DFT results

crystal; symmetry; theory; remark; result
CrFeZnTl; P4mm; SevenNet-0 (machine-learned potential); not the ground state; "Voigt–Reuss–Hill shear modulus 15.81 GPa; Young's modulus E in the Hill approximation 45.02 GPa; elastic stiffness coefficient c11 116.0 GPa; elastic stiffness coefficient c12 110.8 GPa; elastic stiffness coefficient c13 81.39 GPa; elastic stiffness coefficient c33 111.0 GPa"
NaLaSn2O6; Fm-3m; r²SCAN; -; mean atomic volume 13.1 Å3/atom